Simulation summary

According to DFT (r2SCAN), LuWOs2 (Pm-3m) has a shear modulus G of 65 GPa and a Young's modulus E of 179 GPa. At the DFT (r2SCAN) level, hexagonal BaCdSn (P63/mmc) shows a shear modulus G of 26.1 GPa and a Young's modulus E of 63 GPa. At the DFT (r2SCAN) level, La2U2O9 (P-3m1) shows a shear modulus G of 52 GPa. According to DFT (r2SCAN), hexagonal GdCd3 (P63/mmc) has a shear modulus G of 17.5 GPa and a Young's modulus E of 48 GPa. At the DFT (PBE) level, Cr3B2 (P4/mbm) shows a shear modulus G of 202 GPa and a Young's modulus E of 496 GPa. At the DFT (r2SCAN) level, CaCO3-IIIb (P-1) shows a shear modulus G of 31 GPa and a Young's modulus E of 80 GPa. As measured, CaCO3 (R-3c) has a Young's modulus of 88.3 GPa (polycrystal, pressed powder compact, 8 um particles, extrapolated to zero porosity, beam bending). As measured, CaCO3 (calcite, R-3c) has a shear modulus of 32 GPa (isotropic polycrystal average). According to DFT (r2SCAN), monoclinic La2Lu2Ni3O9 (C2/m) has a shear modulus G of 71.7 GPa and a Young's modulus E of 186 GPa. According to DFT (PBE), orthorhombic TiNbBO (Cmcm) has a shear modulus G of 133 GPa and a Young's modulus E of 336 GPa. At the r2SCAN+rVV10 level, CsLaS2 (R-3m) shows a shear modulus G of 23 GPa and a Young's modulus E of 58 GPa. According to DFT (r2SCAN), tetragonal ZrPd2Si2 (I4/mmm) has a shear modulus G of 62 GPa and a Young's modulus E of 166 GPa. According to r2SCAN+rVV10, orthorhombic SrLuCuS3 (Cmcm) has a shear modulus G of 31 GPa and a Young's modulus E of 80 GPa. According to DFT (r2SCAN), orthorhombic ZrRe4Si2 (Cmmm) has a shear modulus G of 121.7 GPa and a Young's modulus E of 313 GPa. At the DFT (r2SCAN) level, orthorhombic CsYZnTe2S (Cmcm) shows a shear modulus G of 13 GPa and a Young's modulus E of 33 GPa. At the DFT (r2SCAN) level, tetragonal NbMo2Si6 (I4/mmm) (nonmagnetic calculation) shows a shear modulus G of 174 GPa and a Young's modulus E of 406 GPa. According to r2SCAN+rVV10, Ti(PO4)Cl (P4/nmm) has a shear modulus G of 30.9 GPa and a Young's modulus E of 75.9 GPa. At the r2SCAN+rVV10 level, rhombohedral NaBiMn2O6 (R3) shows a shear modulus G of 55 GPa and a Young's modulus E of 141 GPa. At the r2SCAN+rVV10 level, hexagonal RbScO2 (P63/mmc) shows a shear modulus G of 65.4 GPa and a Young's modulus E of 164 GPa. According to DFT (PBE), orthorhombic LiI (Pnma) has a shear modulus G of 3.9 GPa and a Young's modulus E of 10 GPa. As measured, LiI (NaCl structure, Fm-3m) has a shear modulus of 10.89 GPa (polycrystal, 298 K, Voigt-Reuss-Hill average of single-crystal constants, from single-crystal elastic constants) and a Young's modulus of 27.45 GPa (polycrystal, 298 K, Voigt-Reuss-Hill average of single-crystal constants, from single-crystal elastic constants). According to DFT (r2SCAN), orthorhombic NbVB4 (Immm) (nonmagnetic calculation) has a shear modulus G of 229 GPa and a Young's modulus E of 544 GPa. According to DFT (r2SCAN), B1 LaP has a shear modulus G of 47.7 GPa and a Young's modulus E of 118 GPa. At the DFT (r2SCAN) level, rhombohedral Na3MoO3F3 (R3) shows a shear modulus G of 26 GPa and a Young's modulus E of 68 GPa. According to DFT (PBE), cubic NiZrF6 (Fm-3m) has a shear modulus G of 35 GPa and a Young's modulus E of 91 GPa. At the DFT (r2SCAN) level, hexagonal HfInB (P-6m2) shows a shear modulus G of 65 GPa and a Young's modulus E of 167 GPa. According to r2SCAN+rVV10, orthorhombic Sr2CdBi2 (Cmc21) has a shear modulus G of 18 GPa and a Young's modulus E of 46 GPa. According to DFT (PBE), hexagonal GdMgPt (P-62m) has a shear modulus G of 24.6 GPa and a Young's modulus E of 67 GPa. According to DFT (r2SCAN), cubic Pd2AgCd (Fm-3m) has a shear modulus G of 25 GPa and a Young's modulus E of 72 GPa. At the DFT (r2SCAN) level, orthorhombic TiFeSi (Pnma) shows a shear modulus G of 98 GPa and a Young's modulus E of 245 GPa. According to DFT (r2SCAN), tetragonal UCo2B2 (I4/mmm) (nonmagnetic calculation) has a shear modulus G of 120 GPa and a Young's modulus E of 301 GPa. At the DFT (r2SCAN) level, HfPdGa5 (P4/mmm) shows a shear modulus G of 35 GPa and a Young's modulus E of 95 GPa. According to r2SCAN+rVV10, HoOCl (R-3m) has a shear modulus G of 24 GPa and a Young's modulus E of 60 GPa. At the DFT (PBE) level, orthorhombic ZrPtGe (Pnma) shows a shear modulus G of 82 GPa and a Young's modulus E of 211 GPa. At the DFT (r2SCAN) level, monoclinic wolframite ScNbO4 shows a shear modulus G of 69 GPa and a Young's modulus E of 184 GPa.